Computed values

compound & system & functional & remark & ionic polarization from formal charges [μC/cm²] \\
\hline
rutile TiO2 with 2 Al for Ti and 1 O vacancy in 8 formula units & lowest arrangement found, (101) film strained 50% of the way to the lattice of IrO2, space group P1, the ideal rutile cell's axes & r²SCAN+rVV10 & not checked against measurements; the film keeps a shear from its dopants' order; undoped rutile TiO2 comes out much too soft; includes local shifts around the defects & 12.3 \\
anatase cell of 16 TiO$_{2}$ units in which neodymium replaces 1 of the titanium atoms and fluorine replaces 1 of the oxygen atoms & most stable of the configurations tested, unstressed, P1 space group, axes in the ideal anatase setting with a ≤ b & DFT (PBEsol) & not checked against measurements; the cell is polar, so this may be a frozen ferroelectric's response; includes local shifts around the defects & 2.8 \\